Q: What does r²SCAN+rVV10 give for B45N29H26 glass (mass density 2.031 g cm⁻³) (remark: a learned potential made the glass)?
A: The isotropic pressure is 3.0 GPa.

Q: What does r²SCAN+rVV10 give for Si6B77C12N5 glass (at.%, mass density 1.938 g cm⁻³) (remark: a learned potential made the glass)?
A: The harmonic specific heat at 100 K is 0.203 kJ/(kg K), the harmonic specific heat at 150 K is 0.433 kJ/(kg K), the harmonic specific heat at 200 K is 0.674 kJ/(kg K), the harmonic specific heat at 250 K is 0.894 kJ/(kg K), the harmonic specific heat at 300 K is 1.08 kJ/(kg K) and the harmonic specific heat at 400 K is 1.37 kJ/(kg K).

Task: estimate the r²SCAN+rVV10 result for (Ta2O5)0.279(Ga2O3)0.191(TiO2)0.324(SiO2)0.206 glass (remark: a learned potential made the glass).
Answer: high-frequency dielectric constant ε_∞ 3.85 and zero-frequency dielectric constant 13.9

Q: What does HSE06 give for Si0.65Ta0.26Al0.09O1.759N0.217 glass (remark: a learned potential made the glass)?
A: The calculated bandgap energy with band tails included is 3.957 eV.